Simulation summary

* LiWO3 (No. 167): GGA-PBEsol unit cell dimension a 5.166 Å, c lattice constant 13.51 Å, density 7.617 g/cm³, avg. NN distance r_NN 1.965 Å, average distance between Li and its 3 nearest neighbours 2.047 Å
* nickel orthosilicate spinel: GGA-PBEsol unit cell dimension a 8.021 Å; vs experiment: a = 8.044 Å (spinel, single crystal, single-crystal X-ray diffraction)
* 2H-tungsten disulfide (No. 194), ε_biaxial = +4.5%, strain plane (0001): PBE+D3(BJ) unit cell dimension a 3.296 Å, c lattice constant 11.96 Å; vs experiment: unstrained WS2 (2H, P63/mmc): a = 3.154 Å
* KAgIn2S4 (No. 82): GGA-PBE unit cell dimension a 6.527 Å, c lattice constant 10.52 Å
* wurtzite-derived magnesium germanium nitride, C substitutional on N (site 2 of 2), on 1 of 16 sublattice sites: LDA unit cell dimension a 5.459 Å, b 6.593 Å, c lattice constant 5.182 Å, ⟨d⟩ from the doped site to its 4 NNs 2.024 Å, relative change in volume per atom 1.044 %
* BNbO4 (No. 141), Sn substitutional on Nb, on 1 of 6 sublattice sites: LDA unit cell dimension a 6.200 Å, c lattice constant 5.469 Å, ⟨d⟩ from the doped site to its 8 NNs 2.109 Å, relative change in volume per atom 1.236 %
* In4Ga3AlN8 (No. 156), Pb substitutional on In (site 2 of 4), on 1 of 12 sublattice sites: r²SCAN unit cell dimension a 3.357 Å, c lattice constant 22.11 Å, ⟨d⟩ from the doped site to its 4 NNs 2.204 Å, relative change in volume per atom 0.931 %
* TiNbCuAl5 (No. 123): r²SCAN unit cell dimension a 3.798 Å, c lattice constant 8.559 Å
* HgCd3S2Se2 (No. 156), Cu substitutional on Cd (next to 4 Se), on 1 of 12 sublattice sites: GGA-PBEsol unit cell dimension a 4.185 Å, c lattice constant 13.77 Å, ⟨d⟩ from the doped site to its 4 NNs 2.399 Å, relative change in volume per atom -2.226 %
* FeCo3B2 (No. 42): GGA-PBE unit cell dimension a 4.221 Å, b 7.140 Å, c lattice constant 7.020 Å
* RhPt (No. 166): r²SCAN unit cell dimension a 2.741 Å, c lattice constant 13.39 Å
* silica (SiO2) (No. 46), N substitutional on O (site 3 of 3), 12.5% N doping: GGA-PBEsol unit cell dimension a 10.07 Å, c lattice constant 5.138 Å, ⟨d⟩ from the doped site to its 2 NNs 1.700 Å, relative change in volume per atom 1.506 %